With MS1, we obtain for monoclinic AlGaIn6N6As2 in Cm (remark: doubtful: it includes the strain energy of another functional's geometry) a formation energy from the elements of 0.0 eV atom⁻¹.
Calculations on CdHg$_2$Te$_3$ in F222 with OFR2 (remark: doubtful: it includes the strain energy of another functional's geometry) yield a formation energy from the elements of -0.1 eV atom⁻¹.
Calculations on CoNi$_2$Se$_4$ in C2/m with MACE-MPA-0 (machine-learned potential) yield a formation energy from the elements of -0.3 eV atom⁻¹.
Calculations on In5GaSe3S3 in Cm with rVV10 yield a formation energy from the elements of -0.5 eV atom⁻¹.
Calculations on BaAg$_2$GaSn in P4/nmm with PBEsol yield a formation energy from the elements of -0.4 eV atom⁻¹.
Calculations on SrMg4O5 in C2/m with MACE-MPA-0 (machine-learned potential) yield a formation energy from the elements of -2.7 eV atom⁻¹.
With r2SCAN, we obtain for Hf$_2$Zr$_2$TiN$_5$ in I4mm a formation energy from the elements of -1.9 eV atom⁻¹.
Calculations on LaBiO2Se in P21/m with PBEsol+D3 (remark: doubtful: it includes the strain energy of another functional's geometry) yield a formation energy from the elements of -2.1 eV atom⁻¹.
Calculations on Sc$_5$CoGa$_4$ in P4/mmm with PBEsol yield a formation energy from the elements of -0.6 eV atom⁻¹.
With r2SCAN, we obtain for Zr6FeSn2 in P-62m a formation energy from the elements of -0.4 eV atom⁻¹.
With PET-OMat-S (machine-learned potential), we obtain for monoclinic Hg3CdSeSTe2 in Pm a formation energy from the elements of -0.2 eV atom⁻¹.
Calculations on BaSn$_2$Ge in I$\bar{4}$2m with MACE-MPA-0 (machine-learned potential) yield a formation energy from the elements of -0.4 eV atom⁻¹.